Calculated properties

Compound & Space group & System & Functional & Remark & Equilibrium E$_{a}$ for Rh-vacancy-assisted diffusion from the ground-state site, Rh-rich [eV] & Equilibrium activation energy for diffusion by the Al vacancy mechanism, relative to its most stable site (Rh-rich limit) [eV] & Equilibrium activation energy for diffusion by the Rh vacancy mechanism, relative to its most stable site (Al-rich limit) [eV] & Equilibrium E$_{a}$ for Al-vacancy-assisted diffusion from the ground-state site, Al-rich [eV] \\
\hline
RhAl & Pm-3m & dissolved Mo, rich limits set by the pure elements or spontaneous vacancies, ignoring other compounds & RPBE on r²SCAN geometries & the same calculation in r2SCAN missed its lab check & 5.14 & 2.75 & 3.27 & 7.22 \\